First-principles data

We ran r2SCAN+rVV10 on a gain peak (mostly the Ge-H stretch of GeH bonded to Ge and Si) in the infrared difference spectrum (after less before, reacting groups only, field normal to the surface, 20 cm-1 line width) of the step GeH3* → GeH* + H2(g) (at the two atoms of one dimer (Ge-GeH3 and Ge-H)) on (001) face of silicon (2×1 structure, rest of the surface covered with H) (supercell cross-section 2.4 nm²) (remark: not checked against measurements; this method's intensities are noisy on Si and Ge, and weak ones by twofold or more; the product may have lower forms) and found that its infrared intensity gained (per cell, as that of one line of the same height) is 16 km/mol.